La2Ir3Ga in R-3m, No. 166
functional: LDA
remark: doubtful: it includes the strain energy of another functional's geometry
ΔHf: -0.7 eV/atom

Sc3SiSe2 in Immm, No. 71
functional: r2SCAN
lattice parameter a: 3.859 Å
b: 5.446 Å
c lattice constant: 11.71 Å
D_calc: 4.332 g/cc
mean nearest-neighbour distance: 2.691 Å
mean nearest-neighbour (NN) distance of selenium for a coordination number of 6: 2.768 Å

SiO2 in Ibam, No. 72, -3.6% biaxial strain in the (010) plane
functional: r2SCAN
theoretical band gap Eg: 6.6 eV
observed: unstrained SiO2 (amorphous, fused silica): band gap 9.0 eV (298 K)

RhCo7 in Fm-3m, No. 225
functional: HSE06
remark: doubtful: the run may have ended in a false, metastable or unconverged electronic or spin state
wavenumber of the lowest-lying optical phonon at the Brillouin zone centre (negative if imaginary): 123.7 cm^-1